monoclinic Mg₂CdSn₃O₆ [Cm], neutral O-site vacancy (V(O)) (site 3 of 3), relative to the pure elements, supercell of 48 atoms by rVV10 => defect formation energy 4.2 eV
tetragonal Mg₄RhCu₃ [P4/mmm], neutral Mg on the Cu site (Mg(Cu)) (site 1 of 3), relative to the pure elements, supercell of 32 atoms by PBEsol => defect formation energy 0.4 eV
rhombohedral Ba₆RhPd₂Au [R3], neutral Pd interstitial (Pdᵢ), relative to the pure elements, supercell of 30 atoms by r2SCAN => defect formation energy -0.8 eV
tetragonal Cd₆SSe₂Te₃ [P4̄m2], neutral Cd on the Te site (Cd(Te)) (site 1 of 2), relative to the pure elements, supercell of 24 atoms by PBEsol (remark: doubtful) => defect formation energy 3.0 eV
Mg2MnI6, neutral Mg vacancy in a sheet, 36-atom cell, from the pure elements by r2SCAN+rVV10 (remark: doubtful: it includes the strain energy of another functional's geometry) => defect formation energy 4.8 eV
cubic LaFe₂ [Fd3̄m], neutral La-site vacancy (V(La)), 24-atom cell, Fe-rich growth conditions by HSE06 (remark: doubtful: it includes the strain energy of another functional's geometry) => defect formation energy 1.2 eV
Ta2Rh3 [Fdd2], neutral Rh vacancy (site 1 of 2), 30-atom cell, Rh-rich by PBEsol => defect formation energy 2.4 eV
tetragonal Rb₂KMnF₆ [I4/m], neutral F-site vacancy (V(F)) (4-fold site), relative to the pure elements, supercell of 30 atoms by HSE06 (remark: doubtful: it includes the strain energy of another functional's geometry) => defect formation energy 3.6 eV